Ti-Au-Ga compound TiAuGa (F4̄3m, No. 216), keeping the HfAuGa lattice by r²SCAN -> average nearest-neighbour interatomic distance 2.695 Å, mean distance between the titanium site and the 4 closest atoms 2.695 Å
AgAuS2 (C2/m), +2% uniaxial strain along [100], other dimensions held by r²SCAN+D3(BJ) -> average nearest-neighbour interatomic distance 2.393 Å, shortest Ag–neighbor distance in the first coordination shell 2.448 Å, d_max from Ag to its first coordination shell 2.448 Å
ZnBr₃ (zinc bromide) (C2, No. 5), keeping the HgBr₃ lattice by GGA-PBEsol -> average nearest-neighbour interatomic distance 2.430 Å, mean distance between the zinc site and the 4 closest atoms 2.417 Å
LaNiAl4Ge2 (R-3m), +2% biaxial strain in the (0001) plane, other dimensions held by r²SCAN -> average nearest-neighbour interatomic distance 2.566 Å, shortest Ge–neighbor distance in the first coordination shell 2.615 Å, d_max from Ge to its first coordination shell 3.104 Å
B20 NiSi (P2₁3, No. 198), (001)-plane biaxial strain: -3%, cell clamped out of plane by r²SCAN -> average nearest-neighbour interatomic distance 2.294 Å, shortest Si–neighbor distance in the first coordination shell 2.294 Å, d_max from Si to its first coordination shell 2.379 Å
Sr-Zn-In-Al compound SrZnInAl₂ (Imm2, No. 44), keeping the SrZnInGa₂ lattice by r²SCAN -> average nearest-neighbour interatomic distance 2.745 Å, average distance from the Al site to its first coordination shell 2.714 Å
Zr₄Fe₂Pd₂Bi₃Sb (C2, No. 5), keeping the Zr₄Fe₂Ni₂Bi₃Sb lattice by HSE -> average nearest-neighbour interatomic distance 2.603 Å, mean distance between the palladium site and the 8 closest atoms 2.707 Å
ZrV₂N₃ (zirconium vanadium nitride) (P4/nmm, No. 129), keeping the ZrTi₂N₃ lattice by r²SCAN -> average nearest-neighbour interatomic distance 2.037 Å, mean distance between the vanadium site and the 6 closest atoms 2.167 Å